First-principles data

Q: What does r2SCAN on HSE06 geometries give for an Al_Ge center in α-quartz germania (charge +1, spin 1, about C2 symmetry, nucleus: Al with 4 O at 1.68 to 1.84 Å, part of the defect, 1.84 Å from the atom with the most spin) (remark: the isotropic part lacks core polarization)?
A: The isotropic ²⁷Al hyperfine coupling a is -25.1 MHz and the axial ²⁷Al hyperfine coupling b (A∥ = a + 2b) is -0.58 MHz.

Task: estimate the DD-r2SCAN result for the (B_Si–Y_Hf) defect complex in hafnon (hafnium silicate) (ground-state structure at each charge state q) (remark: not checked against measurements).
Answer: relaxation volume (charge 0) 5.3 Å³, slope of the formation energy with tensile biaxial strain in the (001) plane (charge 0) -84 meV/%, slope of the formation energy with tensile strain under uniaxial stress along [100] (charge 0, minimum over orientations) -69 meV/% and slope of the formation energy with tensile strain under uniaxial stress along [100] (charge 0, maximum over orientations) -10 meV/%

Q: What does DFT-PBEsol give for the band of the Si-O stretch of O bonded to Si and Sn (mixed with the Sn-O stretch of O bonded to Si and Sn; one mode per cell) at the reacting site after the step Sn-O-H* + HfCl4 → Sn-O-HfCl3* + HCl (earlier: SnCl4 binds at O-H and loses Cl as HCl, then H2O replaces the grafted group's Cl with OH, releasing HCl (three times)) on α-cristobalite SiO2(101) slab bearing 4.9 single silanols (≡Si-OH) per square nanometer of surface (1.6 nm² per periodic cell) (remark: not checked against measurements; the product may have lower forms; rough, from few k-points)?
A: The infrared intensity (per cell, summed over both in-plane directions) is 98 km/mol.

Task: estimate the r2SCAN on HSE06 geometries result for the (Cl_O–Y_Al) defect complex in corundum (aluminum oxide) (charge +2, spin 1/2, about C1 symmetry, nucleus: Al with 5 O at 1.78 to 2.02 Å, 2.37 Å from the atom with the most spin) (remark: the isotropic part lacks core polarization).
Answer: isotropic ²⁷Al hyperfine coupling a -12.2 MHz and axial ²⁷Al hyperfine coupling b (A∥ = a + 2b) 0.44 MHz

Task: estimate the PBE0-D3(BJ)/SMD//B3LYP-D4 with no outer waters and a literature proton hydration energy result for the ionization equilibrium Hg(SO4)(H2O)5 ⇄ H⁺ + Hg(SO4)(OH)(H2O)2⁻ + 2 H2O in aqueous medium (ligand, in any protonation state: sulfate) (remark: the same calculation in ωB97M-V/SMD missed its lab check; the method's mean absolute error on like measurements is 4.1 log units).
Answer: pKa at 25 °C -1.6

Q: What does DFT-PBEsol give for Hf0.25Zr0.75O2 (polar orthorhombic Pca2₁) doped with Ca on 6.25% of the cation sublattice and charge-balanced by vacancies on 3.12% of O sites (stress-free, Zr23Hf7Ca2O62 SQS supercell, one configuration)?
A: The mean static permittivity (at fixed strain) is 25.3, the static permittivity along the long axis a (at fixed strain) is 21.9, the static permittivity along b (at fixed strain) is 26.2 and the static permittivity along the polar axis c (at fixed strain) is 27.7.

Q: What does RPBE on rescaled r2SCAN geometries give for a freestanding 1.3 nm thick membrane with (0001) surface orientation, made of tantalum nitride (P-6m2) (9 atomic planes, Ta termination on each side, ordered Cl adsorption on the top surface at 6.7 atoms nm⁻², [11-20] transport at 300 K) (remark: not checked against measurements; a slightly lower magnetic state may exist; the adsorbed atoms are so close that they probably repel and overlap)?
A: The ballistic conductance per width (Fermi level shifted by -0.2 eV) is 7.02 G₀/nm, the ballistic conductance per width (Fermi level shifted by -0.1 eV) is 6.09 G₀/nm, the ballistic conductance per width (Fermi level shifted by +0.1 eV) is 3.77 G₀/nm and the ballistic conductance per width (Fermi level shifted by +0.2 eV) is 3.24 G₀/nm.

Q: What does DFT (r2SCAN) give for an O atom (bonded to 4 In; to 3 In without the defect; 2.81 Å from the defect) at an O vacancy holding one H (charge -1; as H on metal; the missing O was bonded to 2 In, 1 Ga and 1 Zn; nearest metals Ga at 1.9 Å, Zn at 2.1 Å, In at 2.2 Å, In at 2.4 Å and In at 3.6 Å) in amorphous mixed oxide of indium, gallium and zinc in the atomic proportions 3:2:1 (remark: such values missed their lab check; a learned potential made the glass; it may ionize in a larger cell; metals trap two of the electrons, and in HSE06 such forms are almost never as stable as charge +1)?
A: The quadrupole coupling C_Q of ¹⁷O is 3.42 MHz and the field-gradient asymmetry η is 0.67.

Q: What does TASK on r2SCAN geometries give for bulk GaN (P63mc) in which scandium occupies 2.78% of the gallium positions (impurity density 1.2×10²¹ cm⁻³) (periodic dopants in the neutral charge state, lattice vectors of the r2SCAN-relaxed undoped host, spin-orbit effects omitted) (remark: not checked against measurements)?
A: The dopant scattering potential for electrons (rms matrix element times cell volume, between states 0.61 Å⁻¹ apart and 1.21 eV from the band edge) is 25 eV Å³.

Q: What does r2SCAN+rVV10//rev-vdW-DF2 give for the reaction CH3OH* → CH3O* + H* on Ru(0001) precovered with 1.3 hfac per nm² (1.59 nm² cell, hfac: hexafluoroacetylacetonate) (remark: the same calculation in rev-vdW-DF2 missed its lab check on clean surfaces' barriers; the barrier may be too high, as the path starts above the reactants' lowest state)?
A: The activation barrier from the adsorbed reactant is 1.28 eV and the reverse activation barrier from the separately adsorbed products is 1.76 eV.

Task: estimate the RPBE + harmonic transition-state theory on rescaled r2SCAN geometries and vibrations result for Ar interstitial migration in ditantalum nitride (P-31m) (easiest diffusion direction, lying in (001)) (remark: not checked against measurements; the lowest interstitial has a host atom off its site, which may take a high barrier to reach; in the undisturbed crystal it would dissolve less, bind to vacancies more strongly and perhaps move faster; the small cell strains the saddle, raising its energy; most of the impurity would be trapped at vacancies, so a measured diffusivity would be lower).
Answer: log10 of the diffusivity in m²/s (100 °C) -18.6, log10 of the diffusivity in m²/s (400 °C) -13.5, log10 of the diffusivity in m²/s (800 °C) -11.1, activation energy of diffusion (Arrhenius slope at 400 °C) 0.85 eV and log10 of the diffusion prefactor D0 in m²/s (400 °C) -7.2

Q: What does TASK on r2SCAN geometries give for BN in the cubic F-43m structure with 6.25% of the N atoms replaced by Si (5.3×10²¹ cm⁻³) (neutral impurities periodically arranged on sites of -43m symmetry, undoped crystal's r2SCAN cell dimensions, no spin-orbit interaction) (remark: not checked against measurements; another form is close in energy, and other methods may prefer it; its carriers are neither clearly free nor bound; the valence band edge is ill-defined)?
A: The calculated mean energy of the minority-spin Si p level in the gap (above the valence band edge) is 1.80 eV, the calculated bottom of the minority-spin Si p level in the gap (above the valence band edge) is 1.46 eV, the calculated top of the minority-spin Si p level in the gap (above the valence band edge) is 2.36 eV, the filling of the minority-spin Si p level in the gap is 81 % and the share on Si of the minority-spin Si p level in the gap is 28 %.

Task: estimate the ωB97X-D3(BJ) result for the gas-phase reaction MoH2Cp2 + cyclo[NHSiH2NHSiH2] → MoH(cyclo[NSiH2NHSiH2])Cp2 + H2 (second reactant: a molecular model of a silazane ring of two Si; surface modeled: silicon nitride).
Answer: Mo-N distance (new bond in the first product) 2.08 Å, Mo-N Mayer bond order (new bond in the first product) 0.72, Hirshfeld charge on the Mo in the first product 0.50 e, H-H distance (new bond in the second product) 0.76 Å and H-H Mayer bond order (new bond in the second product) 1.00

Q: What does rev-vdW-DF2 give for the band of the symmetric Si-C stretch of CH3 bonded to Mo and Si (one mode per cell) at the reacting site before the step F* + SiMe3* → SiMe3F (earlier: SiMe3F dissociates at its bond to F) on bare Mo(110) (1.1 nm² cell) (remark: not checked against measurements)?
A: The infrared intensity (per cell, field normal to the surface) is 3.0 km/mol.

Q: What does one-shot HSE06 on r2SCAN+rVV10 orbitals and geometries give for a free-standing (100) film of 6 cation layers cut from polar orthorhombic (Pca21) ZrO2 (polar axis c, with 1 HF taken up on each face per 26 Å² cell) (remark: not checked against measurements; the bare film is only metastable)?
A: The energy change from the bare film (per HF taken up, negative if favorable) is -2.115 eV.

Q: What does r2SCAN+rVV10//rev-vdW-DF2 give for the reaction cyclo[C(CH3)CH2CH2CHCH]* → MeCpH* + H* on Si-terminated HfSi(210) (axes b < c < a) (MeCpH: 1-methylcyclopentadiene) (remark: not checked against measurements)?
A: The reaction energy (each species adsorbed separately) is 0.02 eV.

Task: estimate the r2SCAN on r2SCAN+rVV10 geometries result for a Ti atom (in I3Ti; bonded to 3 I, and to 2 O of the surface) of the adsorbed product of the step O-H* + TiI4 → O-TiI3* + HI on (001)-oriented anatase TiO2 after surface hydroxylation (4.7 × 10¹⁴ terminal OH groups/cm²) (adsorbed at an areal density of 0.78/nm²) (remark: the real surface's full reconstruction is left out; the product may have lower forms).
Answer: Bader charge of Ti (ground state) 1.91 e, Bader charge of Ti (with the core hole, counting its charge) 1.60 e and adsorbate's gain of Bader electrons with the core hole (which overstates the charge transfer) 0.37

Q: What does RPBE on rescaled r2SCAN geometries give for an isolated [110] wire in vacuum, 2.66 nm in diameter, of aluminum (Fm-3m) (temperature 300 K, axial current flow, 99 atoms in the 1D unit cell) (remark: not checked against measurements)?
A: The ballistic conductance (Fermi level shifted by +0.1 eV) is 64.6 G₀.

Task: estimate the transition-state theory on HSE06-D3(BJ)//r2SCAN+rVV10 result for the reaction Si-H* + SiH3(NiPr2) → Si-NiPr2* + SiH4 (ligand's swap with surface hydrogen) on H-terminated Si(100)-(2×1) with one H per dimer atom (A_cell = 1.18 nm²) (remark: not checked against measurements; a higher saddle may lie on the way).
Answer: log10 of the rate constant of crossing the barrier in s⁻¹ (from the adsorbed state, 100 °C) -9.3, log10 of the rate constant of crossing the barrier in s⁻¹ (from the adsorbed state, 200 °C) -4.8, log10 of the rate constant of crossing the barrier in s⁻¹ (from the adsorbed state, 300 °C) -1.8 and log10 of the rate constant of crossing the barrier in s⁻¹ (from the adsorbed state, 400 °C) 0.3

Q: What does DFT (r2SCAN) give for an O atom (neighbours Ga at 1.83 Å (which has 4 O), Ga at 1.84 Å (3 O), In at 2.15 Å (5 O); 2.96 Å from the defect) at an O vacancy holding one H (charge 0; as H on metal; the missing O was bonded to 1 In and 2 Ga; nearest metals Ga at 1.7 Å, Ga at 1.9 Å, In at 2.4 Å, Ga at 3.4 Å and Zn at 3.5 Å) in amorphous In-Ga-Zn oxide (In:Ga:Zn = 1:4:1) (remark: not checked against measurements; a learned potential made the glass; it may ionize in a larger cell; this form is never the stable one in HSE06)?
A: The isotropic ¹⁷O hyperfine coupling is -68.0 MHz, the principal ¹⁷O hyperfine value (smallest in size) is -59.2 MHz, the principal ¹⁷O hyperfine value (middle in size) is -59.9 MHz and the principal ¹⁷O hyperfine value (largest in size) is -84.8 MHz.

Task: estimate the HSE06-D3(BJ)//r2SCAN+rVV10 with a ωB97M-V cluster correction result for the etch step (*N)SiF3 + SF4(g) → *N(SF3) + SiF4(g) (SF4 breaking the last Si-N back bond; once the site has reacted with 2 HF; the site also has a dative bond) on β-Si3N4(0001) with 6.0 NH2 and 6.0 NH per nm² (1.50 nm² cell) (remark: r2SCAN+rVV10 missed its lab check on barriers; a higher saddle may lie on the way; other bonds change too; the reference surface relaxed to a lower form; the saddle covers only a later part of the step).
Answer: activation barrier (from the adsorbed state) 1.86 eV and transition-state energy (relative to the separated reactants) 1.40 eV

Task: estimate the DFT (r2SCAN) result for the fcc Rh(111) / ~10 Å melt-quenched Ti2ON / fcc Rh(111) junction (mean of 3 small samples, listed from the bottom up, close-packed rows parallel, the two leads aligned) (remark: this method missed its lab check; a learned potential made the glass).
Answer: rigid work of separation (at the weakest rigid cut) 3.49 J/m² and relaxed work of separation (at the weakest rigid cut) 3.30 J/m²

Q: What does DFT-PBEsol give for perovskite BaZrO3 with 2 La for Ba and 1 Ba vacancy in 8 formula units (lowest arrangement found, stress-free, space group Pm, pseudocubic axes a ≤ b ≤ c, single domain at 0 K and fixed strain) (remark: the same calculation in r2SCAN+rVV10 missed its lab check; the cell is polar, so this may be a frozen ferroelectric's response)?
A: The mean static permittivity is 43.8, the static permittivity along a is 57.3, the static permittivity along b is 37.0 and the static permittivity along c is 37.0.

Q: What does transition-state theory on RPBE with PBEsol's prefactor give for Sb/Hf(0001) (single adatom) (remark: the same calculation in r2SCAN+rVV10 missed its lab check on barriers; the slab's magnetism may be an artefact; only a scale, as the barrier is under 3 kT)?
A: The rate per path of hopping in the easiest direction (250 °C) is 8.9e+10 s⁻¹ and the rate per path of hopping in the easiest direction (400 °C) is 1.6e+11 s⁻¹.